* tetragonal IrNi$_{2}$V in P4/mmm: GGA-PBEsol volume 11.8 Å³ per atom
* delafossite CuScO2 in R-3m, (01-12) surface: r²SCAN+rVV10 ionization potential 4.78 eV
* FeCoP in Pnma: r²SCAN formation energy -0.43 eV per atom
* NdTe in Fm-3m: r²SCAN+rVV10 bulk modulus 65 GPa
* Ni4GeP in Pnma: r²SCAN volume 11.4 Å³ per atom
* Ba2GeSe in Cmcm: r²SCAN+rVV10 shear modulus 20 GPa, Young's modulus 50 GPa
* (11$\bar{2}$3) rhombohedral CoLa$_{2}$NiO$_{6}$ surface in R$\bar{3}$: r²SCAN (remark: may be polar) surface energy 1.44 J/m²
* monoclinic BBaBiS$_{4}$ in C2/m, neutral Bi-site vacancy ($\mathrm{V_{Bi}}$), Bi-rich: r²SCAN+rVV10 formation energy 3.05 eV
* pretulite (scandium orthophosphate), (100) slab: r²SCAN ionization potential 7.93 eV
* (11$\bar{2}$2) hexagonal Rh$_{5}$Y surface in P6/mmm: r²SCAN work function 4.33 eV
* tetragonal IrZn$_{3}$ in I4/mmm: r²SCAN calculated band gap 0.00 eV
* monoclinic Ag$_{2}$BeS$_{4}$Si in Pc, elements: metals: r²SCAN energy of the cheapest swap of two unlike atoms 1.28 eV
* tetragonal Au$_{2}$Zr in I4/mmm: r²SCAN density 14.31 g/cm³, energy above competing phases -36 meV/atom, cohesive energy 4.82 eV/atom, states at Fermi level 0.34 per eV per atom
* orthorhombic GaLiZn$_{2}$ in Pmmn: r²SCAN net magnetic moment 0.00 μB per atom
* rhombohedral MoO$_{6}$V$_{3}$ in R3: r²SCAN+U shear modulus 62 GPa, Young's modulus 170 GPa
* tetragonal Ga$_{2}$SiTe in P$\bar{4}$m2: r²SCAN shear modulus 36 GPa, Young's modulus 90 GPa